DFT results

ordered In0.5Ga0.5P0.5Sb0.5 in Cm, Cd substituting for In (Cd_{In}) (next to 1 P and 3 Sb), 1 in 9 by HSE06 (remark: doubtful: it includes the strain energy of another functional's geometry) => substitution energy E_sub 0.7 eV
LiNbO3-type zinc metagermanate, Fe substituting for Ge (Fe_{Ge}), 1 in 8 by optPBE-vdW (remark: doubtful: it includes the strain energy of another functional's geometry) => substitution energy E_sub 1.6 eV